Computed values

Formula; Case; Method; Remark; Nuclear quadrupole coupling constant C_Q of ¹⁷O [MHz]
underdense amorphous InGaZnO4 of density 5.53 g/cm³; "O atom (bonded to 2 Ga and 1 Zn; 3.26 Å from the defect) at interstitial H (charge -1; as H on metal; nearest metals Zn at 1.6 Å, Zn at 2.0 Å, Zn at 2.6 Å, Ga at 3.1 Å and Ga at 3.2 Å)"; HSE06 on r2SCAN geometries; "such values missed their lab check; a learned potential made the glass; usually not the lowest form at this charge"; 4.96